Computed values

formula & symmetry & system & functional & remark & result \\
\hline
gas-phase conversion of RuOF3I to RuOF2I2 via protonolysis by HI with release of HF & - & - & PW6B95-D3(BJ)//ωB97X-D3(BJ) & the same calculation in ωB97M-V missed its lab check on activation energies & ΔH‡(298 K) relative to separated reactants on the singlet surface 26.9 kJ mol⁻¹ \\
low-cristobalite SiO2(101) (single-silanol coverage: 4.9 nm⁻²) & - & band of the Si-O stretch of OH bonded to Si (mixed with the bend of OH bonded to Si; motion of the slab's own bonds; 5 modes per cell) at the reacting site before the step O-H* + Hf(NEt2)4 → O-Hf(NEt2)3* + HNEt2, cell area 1.6 nm² & rev-vdW-DF2 & such values missed their lab check in r2SCAN+rVV10 & harmonic freq. (intensity-weighted avg.) 894 1/cm \\
diamond cubic Si & Fd-3m & Au at a substitutional site neighboring vanadium in an interstitial position, net magnetization 2 μB (q = +2), 1 μB (q = +1) & DD-r²SCAN & may be a broken-symmetry spin state & trap level Et − Ev (1+/2+) 0.06 eV; trap depth Ec − Et (1+/2+) 1.09 eV \\
cubic Y2O3 & Ia-3 & Cu on Y's site, charge +1, spin 1/2, on the Y site with 6 O at a mean 2.28 Å, about C1 symmetry, nucleus: Y with 6 O at 2.21 to 2.44 Å, 2.33 Å from the atom with the most spin & DD-PBE0 on HSE06 geometries & hardly checked against measurements for such a metal; the isotropic part lacks core polarization & ⁸⁹Y Fermi contact coupling a_iso 6.01 MHz; Y-89 axial HFCC b (A∥ = a_iso + 2b) 0.20 MHz \\
extra Mn atom in OSG (SiCOH) in which one quarter of the bridges are CH2 & - & q = +1, midgap Fermi level, mean over the most stable site in each supercell & r²SCAN+rVV10 on r²SCAN geometries & not checked against measurements; the glass is a bond-switching model & E_sol (ref. bulk Mn) 2.40 eV; solution energy relative to an isolated Mn atom -1.06 eV \\
4H-SiC & P63mc & Cl on C's site next to interstitial F, 4H polytype, charge -1, spin 1/2, on the hexagonal site of C, about C1 symmetry, nucleus: C with 4 Si at 1.88 to 1.90 Å, 4.4 Å from the atom with the most spin & HSE & - & ¹³C Fermi contact term a 20.1 MHz; ¹³C anisotropic hyperfine parameter b (A∥ = a + 2b) 1.72 MHz; spin density integrated over the atom's Voronoi cell 0.017 electrons; net s-electron spin within the atom's projector augmented-wave sphere 0.003 electrons; p-orbital spin population in the atom's PAW sphere 0.009 electrons \\
gaseous SnI4 & - & name: tin tetraiodide & G0W0@ωB97X-D3(BJ)//ωB97X-D3(BJ) & - & vertical ionization energy from occupied level 1 (counted from the HOMO, degenerate levels as one) 9.9 eV \\
reaction HI* → H* + I* on Mo(110) precovered with 2.3 acac per nm² & - & 1.75 nm² cell, acac: acetylacetonate & harmonic transition-state theory on rev-vdW-DF2 & this method missed its lab check on clean surfaces' barriers; the layer has a lower arrangement that the search missed; any barrier to entering the layer is left out; the saddle is mainly another motion than the bond's breaking & decadic logarithm of the reactive sticking coefficient at 300 °C in the absence of blocking by the layer -1.8 \\
a-In–Ga–Zn–O with cation ratio In:Ga:Zn = 2:1:3 & - & O atom (neighbours Zn at 2.02 Å (which has 5 O), Ga at 2.07 Å (5 O), In at 2.15 Å (5 O), In at 2.25 Å (6 O)), non-defective cell, melt-quench realization 2, spectrum broadened by 1 eV, photon energies calibrated using the experimental ZnO peak & r²SCAN with half a core hole & not checked against measurements; a learned potential made the glass & O K-edge XAS peak cross-section (1st of 3 peaks) 1.01 Mb; O K-edge XANES peak height (absolute cross section, 2nd of 3 peaks) 1.03 Mb; O K-edge XANES intensity at the top of peak 3 of 3 (as a cross section) 0.93 Mb \\
Ir & Fm-3m & cleavage through a sheet of Ni on Ir sites in the (111) plane, 3.91 Ni per nm² or 1 per 4 primitive cells of the plane, neutral cell, cut between atomic planes 2.22 Å apart & PBEsol on rescaled r²SCAN geometries & the same calculation in r2SCAN missed its lab check; may be of another magnetic state & segregation energy per Ni atom from the bulk to the relaxed fracture surface (negative for an embrittler) -0.04 eV; change in relaxed work of separation ΔW_sep/W_sep,0 relative to the pure crystal -0.5 % \\
ZrO2 in the polar orthorhombic Pca2_1 structure with Mg replacing 3.12% of the cations and O vacancies on 1.56% (compensating) and 1.56% (uncompensated) of the O sites & - & fully relaxed (zero stress), one Zr31MgO62 SQS realization, single ferroelectric domain, Voigt axes 1 ∥ long lattice vector and 3 ∥ P counted from fluorite & r²SCAN+rVV10 & not checked against measurements & piezoelectric tensor element e33 -1.65 C m⁻²; piezoelectric tensor element e31 -1.33 C m⁻²; piezoelectric tensor element e32 -1.72 C m⁻²; piezoelectric tensor element e15 -0.20 C m⁻²; piezoelectric tensor element e24 0.75 C m⁻² \\
zincblende Si0.5Ge0.5 & - & Co_Si, an ordered alloy, charge -1, spin 1, about Cs symmetry, nucleus: Ge with 1 Co at 2.36 Å and 3 Si at 2.39 to 2.40 Å, 2.36 Å from the atom with the most spin & HSE & - & spin density integrated over the atom's Voronoi cell 0.037 electrons; net s-electron spin within the atom's projector augmented-wave sphere 0.005 electrons; p-orbital spin population in the atom's PAW sphere -0.002 electrons; atomic d spin population ρd (PAW sphere) 0.002 electrons \\
zincblende ZnSe & - & Sn_Zn, charge +2, atom: Zn with 4 Se at 2.42 to 2.55 Å, 4.1 Å from the defect & r²SCAN & - & Zn Bader charge q (ground state) 0.80 e; change in Zn Bader charge relative to the perfect crystal 0.00 e \\
gaseous W(OH) & - & name: hydroxotungsten & binary-encounter-Bethe (BEB) theory on G0W0 levels//ωB97X-D3(BJ) & not checked against measurements; a ground state's spin is unsure & 50 eV total electron ionisation (EI) cross-section 9.09 Å²; 70 eV total electron ionisation (EI) cross-section 9.14 Å²; 100 eV total electron ionisation (EI) cross-section 8.64 Å²; 200 eV total electron ionisation (EI) cross-section 6.71 Å²; 500 eV total electron ionisation (EI) cross-section 3.92 Å²; 1000 eV total electron ionisation (EI) cross-section 2.37 Å² \\
O-site N near the a-Al2O3/a-InGa3Zn2O8 interface & - & 1.1 Å into the amorphous InGa3Zn2O8 from interface 1, at a site bonded to 2 Ga + 1 In, Fermi level at the VBM of amorphous InGa3Zn2O8, against N2 molecules and O2 molecules & HISS & one site in one model; includes a wider rearrangement of the stack; not converged with the cell's size; not checked against measurements & defect formation energy in charge state +3 -4.14 eV; defect formation energy in charge state +2 -1.57 eV; defect formation energy in charge state +1 1.53 eV \\
sapphire (Al2O3) & - & Si_Al–Y_Al complex, charge 0, spin 1/2, about C3 symmetry, nucleus: Al with 6 O at 1.77 to 2.11 Å, 2.91 Å from the atom with the most spin, mean of 3 alike & DD-PBE0 on HSE06 geometries & this charge is never the stable one & ²⁷Al CQ -8.26 MHz; spin density integrated over the atom's Voronoi cell -0.001 electrons \\
HfO2 & Pca21 & Ti_Hf–Zr_Hf complex, charge -2, spin 1, about C1 symmetry, nucleus: Hf with 7 O at 2.06 to 2.22 Å, 3.45 Å from the atom with the most spin & DD-PBE0 on HSE06 geometries & hardly checked against measurements for such a metal; the electron may be partly the host's own; the isotropic part lacks core polarization & isotropic hyperfine coupling constant of ¹⁷⁷Hf 3.88 MHz; ¹⁷⁷Hf dipolar HFC A_dip (A∥ = A_iso + 2A_dip) -0.14 MHz \\
additional N atom in a-TiN & - & single cell, lowest-energy site, Ti neighbors at 1.89, 1.96, 1.98 and 1.98 Å, no ZPE & RPBE on rescaled r²SCAN geometries & not checked against measurements; a learned potential made the glass & absorption energy per atom at the most stable site relative to N2 gas -1.52 eV \\
ordered GeSe0.25S0.75 & P-1 & Hf_Ge, ordered alloy, site 2i, nearest neighbors S ×3, mean distance 2.44 Å, μ set to pure-element values & HSE & a hybrid suits this metal reservoir poorly; not checked against measurements & midgap formation energy -1.43 eV; most stable charge state with the Fermi level at midgap 2 e; E_f(q = +2, EF = E_VBM) -3.06 eV; E_f(q = +1, EF = E_VBM) -2.19 eV; E_f(q = 0, EF = E_VBM) -0.97 eV \\
Al3Ru2 & I4/mmm & Ge diffusion by exchange with a vacancy, Ge on an Ru site next to an Ru vacancy, the lowest-energy complex having Ge shifted to Al's site, μ limits set by elemental references or spontaneous vacancies, other phases excluded & RPBE on r²SCAN geometries & the same calculation in r2SCAN missed its lab check; an upper bound; diffusion in real samples may be far faster & Ea for diffusion, equilibrium cv, Ru-rich 4.80 eV; Ea for diffusion, equilibrium cv, Al-rich 3.12 eV \\
amorphous gallium zinc oxide with an atomic Ga:Zn ratio of 2:1 & - & Ga atom (bonded to 4 O; 3.91 Å from the defect) at an O vacancy holding one H (charge +1; as H on metal; the missing O was bonded to 2 Ga and 2 Zn; nearest metals Zn at 1.9 Å, Ga at 1.9 Å, Zn at 2.4 Å, Ga at 2.4 Å and Zn at 3.4 Å) & r²SCAN & not checked against measurements; a learned potential made the glass; without the cell's charged background, about 0.2 eV higher per unit of positive charge; with the core hole its sign may differ & initial-state contribution to the Ga 1s binding energy shift from the average over Ga atoms in the defect-free film 0.85 eV; initial-state contribution to the Ga 1s binding energy shift, referenced to the same atom with no defect present 0.09 eV \\
AlSc & Pm-3m & Fe_Al & r²SCAN & - & Bader charge on Fe -1.33 e; local magnetic moment on Fe 2.33 μB; relaxation volume -3.3 Å^3; closest Fe-Sc contact 2.85 Å; closest Fe-Al contact 3.34 Å \\
clean c-TaN(100) with a distorted structure & - & C atom (bonded to H, 2 C and Mg, and to Ta of the surface; C-C 1.42 to 1.43 Å, C-Mg 2.38 Å, C-surface Ta 2.81 Å) of intact adsorbed MgCp2, areal coverage of 0.65 per square nanometer & r²SCAN+rVV10 & the thin slab distorts; the surface is metastable, as it has a lower form; partly dissociated, with a bond stretched by over 18% & carbon–hydrogen bond length 1.09 Å; height along the surface normal, measured from the adsorbate-free slab's topmost heavy atom 2.1 Å \\
amorphous In-Ga-Zn oxide (In:Ga:Zn = 4:1:1) & - & In atom (bonded to 6 O; 3.83 Å from the defect) at an O vacancy holding one H (charge -1; as H on metal; the missing O was bonded to 2 In, 1 Ga and 1 Zn; nearest metals Zn at 2.0 Å, In at 2.2 Å, In at 2.3 Å, Ga at 2.5 Å and Ga at 3.3 Å) & r²SCAN & such values missed their lab check, which had only other elements; a learned potential made the glass; it may ionize in a larger cell; metals trap two of the electrons, and in HSE06 such forms are almost never as stable as charge +1 & ¹¹⁵In NMR quadrupolar coupling parameter C_Q 170 MHz; electric field gradient asymmetry parameter 0.76 \\
loss of one H atom from adsorbed HCOOH to the Rh(211) surface, leaving HCOO* and H*, at a chlorine precoverage of 5.6 atoms per nm² & - & surface cell area 1.07 nm² & harmonic transition-state theory on rev-vdW-DF2 & this method missed its lab check on clean surfaces' barriers; any barrier to entering the layer is left out & decadic logarithm of the reactive sticking coefficient at 300 °C in the absence of blocking by the layer -2.4 \\
pristine (101) facet of anatase TiO2 & - & reaction Ti* + 4 CH3COOH(g) → Ti vacancy holding 4 H + Ti(CH3COO)4(g) at a top Ti atom (originally bonded to 5 O), 1.55 nm² surface cell & ωB97M-V//r²SCAN+rVV10 & r2SCAN+rVV10 missed its lab check on which materials etch; the last uptake includes an O atom's return to its site & net reaction energy per atom removed -0.94 eV \\
Ru & P63/mmc & substitutional Ti-S pair (both on Ru sites), supercell size: 96 sites & r²SCAN & - & distance between the titanium and sulfur atoms in the most energetically favorable arrangement found 2.67 Å \\
shorted MFM stack of RuAl(110)/o-Hf0.5Zr0.5O2(001) (Pca21)/RuAl(110) & - & 8 cation planes thick, ordered alloy, CsCl-type RuAl strained to fit the film, abrupt single-domain model, polarization counted from cubic fluorite, with 1/2 O removed for each outermost cation at its top interface, polarized away from the top interface, planes counted from the interface that the polarization points away from & r²SCAN+rVV10 & not checked against measurements & local density of states at the Fermi energy in cation plane 7 0.0050 per eV per cation; local density of states at the Fermi energy in cation plane 8 0.095 per eV per cation \\
BAs & F-43m & substitutional In on the B site at the B-core 90° Shockley partial, Burgers vector 1/6⟨112⟩, line along ⟨110⟩, glide plane (111), core structure: glide set, with the double-period reconstruction, one defect per 13.5 Å of line & HSE06 on r²SCAN geometries & the same calculation in r2SCAN missed its lab check in Si & segregation energy to the dislocation for charge state 0, sign chosen so that positive means attraction 1.49 eV \\
zircon-type HfSiO4 & - & Al_Si–Si_Hf complex, charge -2, spin 1/2, about C1 symmetry, nucleus: O with 1 Si at 1.59 Å and 1 Hf at 2.07 Å, 2.75 Å from the atom with the most spin & HSE & - & p-orbital spin population in the atom's PAW sphere 0.021 electrons \\
clean Ge(001)-2×1 & - & reaction SnCl2(g) → SnCl2* (addition to dangling bonds; the Sn atom bridges the two sites) at neighbouring atoms of two dimers in one row (bare Ge and bare Ge), 2.56 nm² cell & RPBE//r²SCAN+rVV10 & r2SCAN+rVV10 missed its lab check on barriers; a barrierless path may exist; a lower path may exist; other bonds change too; the saddle may be that of another motion & ΔE‡_rev 0.24 eV \\
one adsorbed Pd atom on an Al(111) substrate & - & - & transition-state theory on PBEsol with r²SCAN+rVV10's prefactor & the same calculation in r2SCAN+rVV10 missed its lab check on barriers; only a scale, as the barrier is under 3 kT & hop frequency per pathway in the easiest direction at 25 °C 6e+11 s⁻¹; hop frequency per pathway in the easiest direction at 100 °C 7.9e+11 s⁻¹; hop frequency per pathway in the easiest direction at 250 °C 1.1e+12 s⁻¹; hop frequency per pathway in the easiest direction at 400 °C 1.3e+12 s⁻¹ \\